Simulation summary

Task: estimate the r²SCAN result for LiRb2TeF (P4/mmm).
Answer: hole eff. mass (directional harmonic avg.) 0.549 m0

Q: What does HSE give for In5P4Sb (Cm) (+3% uniaxial strain along [100], other dimensions held)?
A: The computed minimum direct band gap is 0.467 eV, the E_strain is 8.769 meV/atom and the uniaxial stress σ (positive in tension) is 3.357 GPa.

Task: estimate the r2SCAN+rVV10 result for Sr3As2P (P-62m).
Answer: mean atomic volume 30 Å^3/atom

Q: What does r²SCAN give for NaRa2O6Br (Fm-3m) (-1.5% (001) biaxial strain, out-of-plane dimension fixed)?
A: The computed minimum direct band gap is 1.405 eV.

Task: estimate the AM05 result for intermetallic Hf2V3Co (R-3m).
Answer: computed band gap Eg 0.0 eV

Q: What does LDA give for Cu2GaScS4 (I-42m)?
A: The computed minimum direct band gap is 1.141 eV.

Q: What does AM05 give for MgCdSSe (P6_3mc)?
A: The hole eff. mass (directional harmonic avg.) is 0.366 m0.

Q: What does GGA-PBEsol give for Al7P2As3Bi2 (R3m) (remark: without LO-TO splitting)?
A: The maximum zone-center phonon frequency (no LO-TO splitting) is 425 cm-1.

Task: estimate the r²SCAN result for ScAlCO (P6_3mc) (uniaxial [1-100] strain of +1.6%).
Answer: minimum optical phonon frequency ω_min at the Γ point (imaginary modes negative) 127.8 cm-1, lattice thermal conductivity (κxx + κyy + κzz)/3 at 300 K 24.72 W/mK, κL perpendicular to c at 300 K 26.12 W/mK, lattice thermal conductivity in the c direction at 300 K 21.92 W/mK and average lattice thermal conductivity of the isotopically pure crystal at 300 K 24.74 W/mK

Task: estimate the GGA-PBEsol result for intermetallic SrAu2Ga (C2/m) (lattice fixed to that of SrCu2Ga) (remark: without LO-TO splitting).
Answer: maximum zone-center phonon frequency (no LO-TO splitting) 229 cm-1

Task: estimate the SevenNet-0 (machine-learned potential) result for BaTiAs2 (P63/mmc) (+3.6% biaxial strain in the (0001) plane).
Answer: E_strain 13.96 meV/atom and mean in-plane stress σ∥ (positive = tensile) 2.413 GPa

Q: What does HSE give for Cd3In2GaSb3S3 (Cm)?
A: The computed band gap Eg is 0.5 eV.

Q: What does PET-OMat-S (machine-learned potential) give for Na2SiSeO6 (R3) (ε_biax = +1.5% in the (11-20) plane)?
A: The mean atomic volume is 11 Å^3/atom.

Q: What does optB88-vdW give for intermetallic Ru4CoAl5 (P4/mmm)?
A: The density of states within about 0.2 eV of the Fermi energy is 0.736 states/eV per atom.

Task: estimate the PET-OMAD-S (machine-learned potential) result for Hf2NbC2 (R-3m).
Answer: mean atomic volume 14 Å^3/atom

Q: What does r²SCAN give for intermetallic Mg3Y6CuNi2 (Cmmm)?
A: The density of states within about 0.4 eV of the Fermi energy is 0.693 states/eV per atom, the highest phonon frequency at q = 0 for the cell used in the calculation is 220.2 cm-1 and the mixing energy relative to MgY2Cu and MgY2Ni in the P4/mmm structure is -3.708 meV/atom.

Q: What does r²SCAN give for zinc-blende BeS (F-43m) (-1% biaxial strain in the (110) plane) (remark: without LO-TO splitting)?
A: The maximum zone-center phonon frequency (no LO-TO splitting) is 583 cm-1.

Task: estimate the r²SCAN result for CdSiN2 (I-42d) (+2.4% (001) biaxial strain, out-of-plane dimension fixed).
Answer: ε(0) 13

Q: What does GGA-PBEsol give for In2BAlAs4 (R3m)?
A: The mean atomic volume is 23 Å^3/atom.

Q: What does HSE give for Si4Sn3Ge (P1)?
A: The average bond length from Sn to its 4 closest atoms is 2.666 Å.

Task: estimate the LDA result for intermetallic CoMo3 (Immm) (uniaxial [001] strain of -0.5%).
Answer: magnetization M 0.3 μ_B/atom

Q: What does HISS give for intermetallic RuPdNi2 (P4/mmm) (remark: doubtful: a missing or small moment may come from starting with too little spin, or none)?
A: The minimum optical phonon frequency ω_min at the Γ point (imaginary modes negative) is 153.7 cm-1.

Q: What does LDA give for intermetallic Ti2VW (Fm-3m)?
A: The computed band gap Eg is 0.0 eV.

Task: estimate the GGA-PBEsol result for intermetallic BeOsSn (I4mm).
Answer: G_VRH 117.6 GPa, polycrystalline Young's modulus (Hill) 287.9 GPa, elastic stiffness coefficient c11 341.2 GPa, elastic stiffness coefficient c12 114.1 GPa, elastic stiffness coefficient c13 94.74 GPa and elastic stiffness coefficient c33 285.7 GPa